{"compound": "2H-SiC", "space_group": "P63mc", "system": "+0.8% uniaxial strain along [1-100]", "method": "PET-OMat-S (machine-learned potential)", "energy difference ΔE with respect to the unstrained lattice [meV atom⁻¹]": 0.993, "uniaxial stress (tension positive) [GPa]": 3.740}
{"compound": "Zr2N2S", "space_group": "P-3m1", "system": "-0.8% uniaxial strain along [0001]", "method": "r²SCAN", "energy difference ΔE with respect to the unstrained lattice [meV atom⁻¹]": 0.703, "uniaxial stress (tension positive) [GPa]": -1.754}
{"compound": "K4InI3Br2", "space_group": "C2/m", "system": "+2% uniaxial strain along [010]", "method": "r²SCAN", "energy difference ΔE with respect to the unstrained lattice [meV atom⁻¹]": 1.542, "uniaxial stress (tension positive) [GPa]": 0.576}
{"compound": "Cd5S3Se2", "space_group": "I-4m2", "system": "-1% uniaxial strain along [001]", "method": "Stillinger-Weber (force field)", "energy difference ΔE with respect to the unstrained lattice [meV atom⁻¹]": 0.640, "uniaxial stress (tension positive) [GPa]": -0.785}
{"compound": "K3Sc3Se2STe3", "space_group": "#8", "system": "+1.6% axial strain in the [100] direction", "method": "r2SCAN+SOC", "energy difference ΔE with respect to the unstrained lattice [meV atom⁻¹]": 1.419, "uniaxial stress (tension positive) [GPa]": 0.992}
{"compound": "KLaS2", "space_group": "#166", "system": "+1.5% axial strain in the [1-100] direction", "method": "PET-OMat-S (machine-learned potential)", "energy difference ΔE with respect to the unstrained lattice [meV atom⁻¹]": 1.303, "uniaxial stress (tension positive) [GPa]": 0.958}
{"compound": "GaAlAs2", "space_group": "#156", "system": "(0001) biaxial strain, ε = +1.5%", "method": "PBEsol", "energy difference ΔE with respect to the unstrained lattice [meV atom⁻¹]": 4.766, "half-trace of the in-plane stress tensor (compression negative) [GPa]": 2.314}
{"compound": "In3Al2P2As3", "space_group": "#160", "system": "(0001) biaxial strain, ε = -1%", "method": "r²SCAN", "energy difference ΔE with respect to the unstrained lattice [meV atom⁻¹]": 2.328, "half-trace of the in-plane stress tensor (compression negative) [GPa]": -1.507}
{"compound": "InPS3Se", "space_group": "#1", "system": "-1.5% axial strain in the [001] direction", "method": "PET-OMAD-S+D3(BJ) (machine-learned potential)", "energy difference ΔE with respect to the unstrained lattice [meV atom⁻¹]": 0.676, "uniaxial stress (tension positive) [GPa]": -0.621}
{"compound": "delafossite PdCoO2", "system": "shear strain of +1.2% between the [11-20] and [1-100] directions", "method": "PET-MAD-S 1.6 (machine-learned potential)", "energy difference ΔE with respect to the unstrained lattice [meV atom⁻¹]": 0.495, "shearing stress (τ) [GPa]": 1.267}
{"compound": "L12 TiCo3", "space_group": "Pm-3m", "system": "-1.2% biaxial strain in the (111) plane", "method": "MACE-MPA-0 (machine-learned potential)", "energy difference ΔE with respect to the unstrained lattice [meV atom⁻¹]": 4.201, "half-trace of the in-plane stress tensor (compression negative) [GPa]": -4.918}
{"compound": "MgCdZn2S4", "space_group": "#121", "system": "-0.75% axial strain in the [110] direction", "method": "PBEsol", "energy difference ΔE with respect to the unstrained lattice [meV atom⁻¹]": 0.269, "uniaxial stress (tension positive) [GPa]": -0.540}
{"compound": "MgBeZn2Te4", "space_group": "#160", "system": "biaxially strained by -2.4% in the (10-10) plane, cell otherwise fixed", "method": "r2SCAN+D4", "energy difference ΔE with respect to the unstrained lattice [meV atom⁻¹]": 12.57, "half-trace of the in-plane stress tensor (compression negative) [GPa]": -3.158}
{"compound": "cubic perovskite CsCdCl3", "system": "biaxially strained by +4.5% in the (001) plane, cell otherwise fixed", "method": "SevenNet-0+D3(BJ) (machine-learned potential)", "energy difference ΔE with respect to the unstrained lattice [meV atom⁻¹]": 25.63, "half-trace of the in-plane stress tensor (compression negative) [GPa]": 2.757}
{"compound": "GaAlNP", "space_group": "#160", "system": "(0001) biaxial strain, ε = +0.5%", "method": "BLYP+D3(BJ)", "energy difference ΔE with respect to the unstrained lattice [meV atom⁻¹]": 0.512, "half-trace of the in-plane stress tensor (compression negative) [GPa]": 1.031}
{"compound": "Ag2WS4", "space_group": "#121", "system": "+3% axial strain in the [100] direction", "method": "LDA", "energy difference ΔE with respect to the unstrained lattice [meV atom⁻¹]": 4.939, "uniaxial stress (tension positive) [GPa]": 2.385}
{"compound": "PbSnSSe", "space_group": "P2/m", "system": "-0.5% uniaxial strain along [100]", "method": "r2SCAN+rVV10", "energy difference ΔE with respect to the unstrained lattice [meV atom⁻¹]": 0.093, "uniaxial stress (tension positive) [GPa]": -0.223}
{"compound": "SnSb2S2Te2", "space_group": "#160", "system": "+1.6% axial strain in the [1-100] direction", "method": "rVV10", "energy difference ΔE with respect to the unstrained lattice [meV atom⁻¹]": 1.099, "uniaxial stress (tension positive) [GPa]": 0.659}
{"compound": "Pb2SnSe2Te", "space_group": "P-3m1", "system": "+3% biaxial strain in the (10-10) plane", "method": "TM", "energy difference ΔE with respect to the unstrained lattice [meV atom⁻¹]": 11.32, "half-trace of the in-plane stress tensor (compression negative) [GPa]": 1.959}
{"compound": "Zn5SSe4", "space_group": "#160", "system": "biaxially strained by +2.4% in the (11-20) plane, cell otherwise fixed", "method": "r²SCAN", "energy difference ΔE with respect to the unstrained lattice [meV atom⁻¹]": 12.06, "half-trace of the in-plane stress tensor (compression negative) [GPa]": 3.460}
{"compound": "TiS3", "space_group": "#63", "system": "(010) biaxial strain, ε = -0.75%", "method": "r2SCAN+D3(BJ)", "energy difference ΔE with respect to the unstrained lattice [meV atom⁻¹]": 1.083, "half-trace of the in-plane stress tensor (compression negative) [GPa]": -1.257}
{"compound": "MgZnCd2Te4", "space_group": "#8", "system": "biaxially strained by +3% in the (010) plane, cell otherwise fixed", "method": "r²SCAN", "energy difference ΔE with respect to the unstrained lattice [meV atom⁻¹]": 16.90, "half-trace of the in-plane stress tensor (compression negative) [GPa]": 2.553}
{"compound": "Bi2O2Se", "space_group": "I4/mmm", "system": "+4.5% shear strain between [001] and [110]", "method": "PBEsol", "energy difference ΔE with respect to the unstrained lattice [meV atom⁻¹]": 2.330, "shearing stress (τ) [GPa]": 0.964}
{"compound": "K2Ag2ThS4", "space_group": "#12", "system": "+1.6% axial strain in the [100] direction", "method": "PBEsol", "energy difference ΔE with respect to the unstrained lattice [meV atom⁻¹]": 1.436, "uniaxial stress (tension positive) [GPa]": 1.186}